Computed values

Q: What does PBEsol ΔSCF on r²SCAN+rVV10 geometries give for a surface Ti atom (bonded to 7 Si, and to 5 C of the adsorbate; 0.5 Å above the adsorbate-free surface's top heavy atom) beside reacted HfCp(NMe2)3 (split into C6H18HfN3 (on Si and Ti) and C5H5 (on Ti)) on clean C54 TiSi₂(001) surface (surface concentration Γ = 0.64 nm⁻²) (remark: its lab check passed, but had no case like this; the thin slab distorts; the surface is metastable, as it has a lower form; its calibration, in a metal, may not carry over; other products may be lower)?
A: The Ti 2p3/2 binding energy (referenced to the Fermi level, calibrated to one measured line) is 454.16 eV.

Task: estimate the r²SCAN ΔSCF on r²SCAN+rVV10 geometries result for a surface Ti atom (bonded to H and 5 N, and to B of the adsorbate; 0.1 Å below the adsorbate-free surface's top heavy atom; one of 2 alike) beside intact adsorbed BH3 on bare TiN(100) surface (surface concentration Γ = 0.86 nm⁻²) (remark: its lab check passed, but had no case like this; its calibration, in a metal, may not carry over).
Answer: Ti 2p3/2 binding energy (referenced to the Fermi level, calibrated to one measured line) 454.83 eV